Computed values

Formula	Symmetry	System	Method	Work function [eV]
BaRh2Si2	P21/c	(001) surface, ending in Si over Rh and Si	r2SCAN	4.07
cubic AgPt₄Sr	F-43m	(111) face, top layer Pt, then Sr	r2SCAN	3.30
tetragonal Co₂CaGe₂	I4/mmm	(001) face, top layer half a layer of Ca, then Ge	r2SCAN	1.92
cubic Zn₇Mo	Fm-3m	(100) face, top layer half a layer of Zn, then MoZn₃	r2SCAN	4.33
Ca2Pt2Ge	C2/c	(001) surface, ending in Ge over Ca	r2SCAN	3.56
tetragonal InVTi₂	P4/mmm	(101) face, top layer Ti, then In	r2SCAN	3.73
CaBe2Ge2-type Ir₂YSi₂	-	(101) face, top layer IrSi, then IrSi and IrSi	r2SCAN	5.06
tetragonal In₅Ti₂	P4/mbm	(100) face, top layer In, then Ti	r2SCAN	4.23
tetragonal GaIr₅Mg₂B₂	P4/mbm	(210) face, top layer Ir₂B₂, then Ir	r2SCAN	5.17
tetragonal BiNbTi₂	P4/mmm	(001) face, top layer Bi, then Ti	r2SCAN	4.29
cubic Ir₃Ba₂O₉	I23	(111) face, top layer Ba (out of BaO₃), then 3 O	r2SCAN	3.40
YNi2	Fd-3m	(111) surface, ending in half a plane of Ni over Y	r2SCAN	3.19
CoIrP	F-43m	(100) surface, ending in half a plane of P over CoIr	r2SCAN	5.07
cubic PdLi₂Sb	F-43m	(100) face, top layer half a layer of LiPd, then LiSb	r2SCAN	3.51
monoclinic molybdenum tetraphosphide	C2/c	(110) face, top layer half a layer of P, then P	r2SCAN	5.24
trigonal MoV₂Se₂S₄	P3m1	(0001) face, top layer S, then V, S, S, V, S and Se	r2SCAN+rVV10	5.98